Computed values

Task: estimate the HSE06 result for B on Mg's site next to Sc on Mg's site in MgO (Fm-3m) (charge -1, spin 1/2, about Cs symmetry, nucleus: B with 1 O at 1.37 Å, 2 Mg at 2.33 Å and 1 Sc at 2.38 Å, part of the defect and with the most spin).
Answer: ¹¹B nuclear quadrupole coupling eQV_zz/h 4.16 MHz, η 0.23, Voronoi atomic spin population ρ 0.581 electrons, s-orbital spin population in the atom's PAW sphere 0.057 electrons and p contribution to the site's PAW-sphere spin magnetisation 0.262 electrons

Q: What does r2SCAN on HSE06 geometries give for the vacancy–Be complex (Vac_B–Be_B) in h-BN (P63/mmc) (at the measured lattice, charge -1, spin 1/2, about C1 symmetry, nucleus: B with 3 N at 1.39 to 1.44 Å, 1.41 Å from the atom with the most spin)?
A: The ¹¹B nuclear quadrupole coupling eQV_zz/h is 3.74 MHz and the Voronoi atomic spin population ρ is -0.001 electrons.

Task: estimate the r2SCAN on HSE06 geometries result for B on Si's site next to interstitial H in HfSiO4 (I41/amd) (charge -1, spin 1/2, about C1 symmetry, nucleus: B with 3 O at 1.44 to 1.48 Å, part of the defect and with the most spin) (remark: this charge is never the stable one).
Answer: ¹¹B nuclear quadrupole coupling eQV_zz/h -0.53 MHz and Voronoi atomic spin population ρ 0.429 electrons